Calculations on a neutral C vacancy (next to 2 Ta and 4 Ti) in Ti5Ta3C4 [R3m] (24-atom cell) with DFT-PBEsol yield a near-Fermi-level density of states (DOS, window half-width ≈ 0.4 eV) of 0.688 states/eV per atom.